At the PBEsol level, Ba₂SrRuO₆ (I4/m, no. 87) (under biaxial strain of -1.5% in the (001) plane) (remark: not the ground state) shows a magnetic moment of 0.2 μB/atom.